Calculated properties

Cl migration in bulk fcc Ir | GGA-PBEsol (remark: the same calculation in r2SCAN missed its lab check) | E_m(Cl_Ir–V_Ir) 3.26 eV
6-layer WSe2 slab in AbA CaC AbA BcB AbA BcB registry, stacking order: bottom → top, anions: uppercase | rev-vdW-DF2 with spin-orbit coupling (remark: not checked against measurements) | difference in mean electrostatic potential at the atomic sites (layer 2 minus layer 1, counted from the bottom) 59.9 mV | difference in mean electrostatic potential at the atomic sites (layer 3 minus layer 2, counted from the bottom) -51.5 mV | difference in mean electrostatic potential at the atomic sites (layer 4 minus layer 3, counted from the bottom) -50.9 mV | difference in mean electrostatic potential at the atomic sites (layer 5 minus layer 4, counted from the bottom) 49.3 mV | difference in mean electrostatic potential at the atomic sites (layer 6 minus layer 5, counted from the bottom) -59.9 mV
aqueous conversion of [Zn(NO3)3(H2O)3]⁻ (octahedral, singlet, ligand bound by 3 O) to [Zn(NO3)3(H2O)]⁻ (tetrahedral, singlet, ligand bound by 3 O), balanced by liquid water; ligand, in any protonation state: nitrate | ωB97M-V/SMD//B3LYP-D4 with 12 explicit outer waters and a learned potential's vibrations (remark: not checked against measurements; unsure by about 10 kJ/mol) | standard Gibbs free energy change at 25 °C 31.0 kJ mol⁻¹
SiH(CH2CH3)2(CH3) + Zn(C2H5)2 → SiH(CH2CH3)3 + Zn(C2H5)(CH3) ligand-exchange transition state in the gas phase, on the singlet surface | ωB97X-D3(BJ) | d(Zn–C) of the forming bond 2.23 Å | Mayer bond order between the bond-forming Zn and C atoms 0.43
Mn at the Σ = 9 (221)[1-10] symmetric tilt grain boundary in bcc Mo, on Mo sites, solute coverage 3.36 atoms/nm² | r²SCAN + Landauer transport (remark: this method missed its lab check on pure metals' clean boundaries; the functionals differ widely on the added resistance; what a magnetic solute adds depends strongly on the functional; the functionals differ on the solute's moment; may not be converged) | RA of the spin-up channel alone 1.78 fΩ m² | specific resistance for spin-down electrons 1.63 fΩ m²
Aurivillius-phase strontium bismuth tantalum oxide in Cmc2_1, no. 36, P substitutional on Bi | HSE (remark: the host's gap is unsure) | (2+/0) transition level above the valence band 2.91 eV | (2+/0) transition level below the conduction band 0.85 eV
gaseous InMe2(dmp), name: (3-dimethylaminopropyl)dimethylindium (DADI) | G0W0@ωB97X-D3(BJ)//ωB97X-D3(BJ) (remark: not checked against measurements) | ionisation energy of occupied level 20, counted from the highest, degenerate levels grouped 22.8 eV | ionisation energy of occupied level 21, counted from the highest, degenerate levels grouped 23.6 eV | ionisation energy of occupied level 22, counted from the highest, degenerate levels grouped 24.7 eV | ionisation energy of occupied level 23, counted from the highest, degenerate levels grouped 29.3 eV
monoclinic hafnium(IV) oxide, complex of a Sr substitutional on Hf and a Ti substitutional on Hf, charge -1, spin 1/2, about C1 symmetry, nucleus: Hf with 7 O at 2.02 to 2.30 Å, 2.13 Å from the atom with the most spin | PBEsol on HSE06 geometries (remark: this charge is never the stable one; the isotropic part lacks core polarization) | isotropic hyperfine coupling constant of ¹⁷⁷Hf -10.8 MHz | dipolar ¹⁷⁷Hf hyperfine coupling constant T (A∥ = a_iso + 2T) 0.67 MHz